Computed values

* tetragonal CuNb2Sb3 (P-4m2), uniaxial [001] strain of +1.5%: MN12-SX density of states within about 0.2 eV of the Fermi level 0.398 states/eV per atom
* trigonal PtS2Se2Sn (P-3m1): rVV10 density of states within about 0.2 eV of the Fermi level 0.151 states/eV per atom, shear modulus (Hill average) 21.33 GPa, Young's modulus (Hill average) 55.01 GPa, elastic constant C11 127.0 GPa, elastic constant C12 46.50 GPa, elastic constant C13 29.24 GPa